DFT results

At the r2SCAN level, rhombohedral InSnBr3 (#148) (remark: doubtful) shows a me* of 0.70 mₑ.
According to r²SCAN+D3(BJ), a two-dimensional crystal of monoclinic MgV2Cl6 (#12) (1-layer) (remark: not the ground state; doubtful) has a me* of 1.35 mₑ.